DFT results

[HSE06 hybrid DFT] ordered Hf0.5Ti0.5O2 (space group #2): computed least direct gap = 5.10 eV, computed band gap with spin-orbit coupling = 4.96 eV, density = 7.43 g/cm³, energy above competing phases = 26 meV/atom; vs expt.: Hf0.5Ti0.5O2 (Pbcn): density 7.21 g/cm³; Hf0.5Ti0.5O2 (orthorhombic, Pbcn): optical gap 3.42 eV (film, annealed, indirect allowed transition, XPS Hf:Ti 0.38:0.62, optical absorption)
[r2SCAN meta-GGA] (001)-oriented Ti3Mn surface (space group #71), no spin: surface energy = 2.45 J/m²
[r2SCAN meta-GGA] (112)-oriented WO3 surface (space group #129): surface energy = 0.52 J/m²
[r2SCAN+rVV10] Cu2MgSiSe3S (space group #8): bulk modulus = 73 GPa
[r2SCAN+rVV10] Te4O9 (space group R-3), (0001) surface: surface energy = 0.27 J/m²
[r2SCAN meta-GGA] HfSi2O6 (space group C2/c): computed band gap = 5.13 eV
[r2SCAN meta-GGA] (211)-oriented L10 TiGa surface: work function = 4.07 eV
[r2SCAN meta-GGA] LaRuGe (space group #129): formation energy = -0.74 eV per atom
[r2SCAN, with independent particles] NiRh3O6 (space group #10): film's extinction coefficient k at 365 nm = 1.82, film's refractive index n at 365 nm = 2.86
[r2SCAN meta-GGA] InTa3O9 (space group #11): density = 8.49 g/cm³, energy above competing phases = 55 meV/atom, cohesive energy = 6.81 eV/atom
[r2SCAN+rVV10] (22-1)-oriented CdZn2Te3 surface (space group #9): surface energy = 0.52 J/m²
[r2SCAN meta-GGA] Ca2Pd2Bi (space group Immm): volume = 23.5 Å³ per atom
[Boltzmann equation in r2SCAN] Li2Cd5O5 (space group #38), temperature: 300 (remark: without scattering by electrons; metallic, and in good metals electrons carry most of the heat; the lattice part leaves out scattering by electrons, so may be too high): mean lattice thermal conductivity in r2SCAN at 300 K = 3.29 W/(m K), lattice thermal conductivity in its worst direction at 300 K by the Boltzmann equation in r2SCAN = 1.55 W/(m K), ratio of the best direction's lattice thermal conductivity to the worst's at 300 K by the Boltzmann equation in r2SCAN = 2.77
[r2SCAN+rVV10] γ-TaON: density = 8.73 g/cm³, energy above competing phases = 78 meV/atom, cohesive energy = 7.49 eV/atom
[r2SCAN meta-GGA] Fe5Al2Si (space group #139): shear modulus = 67 GPa, Young's modulus = 174 GPa
[Boltzmann equation in the hybrid HSE06] SnV3O9 (space group #9): share of the lattice thermal conductivity that is tunnelling between modes at 300 K by the Boltzmann equation in HSE06 = 54.16 %, mean width of the phonons, as a share of their frequency, at 300 K by the Boltzmann equation in HSE06 = 6.63 %
[r2SCAN meta-GGA] Sc6NbO12 (space group #148): density = 4.24 g/cm³, energy above competing phases = 72 meV/atom, cohesive energy = 6.93 eV/atom, states at Fermi level = 0.43 per eV per atom
[r2SCAN meta-GGA] Pr2PdO4 (space group #139): density = 7.40 g/cm³, energy above competing phases = 49 meV/atom
[DD-RSH-CAM with spin-orbit coupling] BaZn2O3 (space group #71): computed excess of the least direct gap over the band gap by DD-RSH-CAM = 0.49 eV
[r2SCAN meta-GGA] (20-1)-oriented Fe5Co4Ge surface (space group #12): work function = 4.35 eV
[r2SCAN+rVV10] SrZnO2 (space group #62): magnetic moment = 0.00 μB per atom
[r2SCAN+U] LiVSiO4 (space group #62): bulk modulus = 135 GPa
[r2SCAN+U] Na3NbO4 (space group #31): formation energy = -2.47 eV per atom
[r2SCAN meta-GGA] (20-1)-oriented WGeAs surface (space group #12): work function = 4.76 eV
[r2SCAN+rVV10] AgCd2AlTe4 (space group I-42m): volume = 32.4 Å³ per atom
[DD-RSH-CAM with spin-orbit coupling] Cu2BeSnSe4 (space group #82): computed band gap = 1.43 eV
[r2SCAN0, of the electrons alone, at long wavelengths] Cs3YF6 (space group I4/mmm): birefringence = 0.028, refractive index = 1.412
[r2SCANh] chalcopyrite CdSiAs2 (space group I-42d): magnetic moment = 0.00 μB per atom
[phonons at Γ and the response to a field (r2SCAN+rVV10)] Cd2SiS4 (space group #121): static permittivity, as AMSET was given it = 8.6, polar phonon's effective energy = 26 meV
[r2SCAN+rVV10] AsTeS2 (space group P1): magnetic moment = 0.00 μB per atom
[AMSET without the carriers' screening of phonons (r2SCAN's bands fitted to HSE06's, with spin-orbit coupling)] CsGaS2-mC16: share of polar phonons in the pure crystal's scattering of holes at 600 K = 97 %, ratio of the best axis's peak power factor with holes at 600 K by AMSET to the worst axis's at that doping = 1.1, peak power factor with holes at 600 K by AMSET along the best axis = 2.0 μW/(cm K²), conductivity with 10¹⁹ holes per cm³ at 600 K by AMSET = 1 S/cm, mobility with 10¹⁹ holes per cm³ at 600 K by AMSET = 0.0 cm²/(V s)
[Boltzmann equation in the hybrid HSE06] ZnAl4As4S (space group #160): share of the lattice thermal conductivity that is tunnelling between modes at 300 K by the Boltzmann equation in HSE06 = 1.00 %, ratio of the best direction's lattice thermal conductivity to the worst's at 300 K by the Boltzmann equation in HSE06 = 1.19, lattice thermal conductivity in its worst direction at 300 K by the Boltzmann equation in HSE06 = 18.13 W/(m K), mean width of the phonons, as a share of their frequency, at 300 K by the Boltzmann equation in HSE06 = 0.80 %, mean lattice thermal conductivity in HSE06 at 300 K = 20.41 W/(m K)